HSE06 gives monoclinic CsRbThBaS4 (space group P2/m, #10) a calculated smallest direct gap of 3.120 eV. LDA predicts that rhombohedral YOsH6 (space group R-3m, #166) has an energy of formation of -0.3 eV per atom. r2SCAN gives tetragonal AgZn2InSe4 (space group I-42m, #121) ((001)-plane biaxial strain: -3%) an energy relative to the unstrained cell of 8.681 meV/atom and a mean in-plane stress, positive in tension of -1.888 GPa. PBEsol predicts that rhombohedral Zr2PdN (space group R3m, #160) (remark: without LO-TO splitting) has a top optical phonon of 525 cm⁻¹.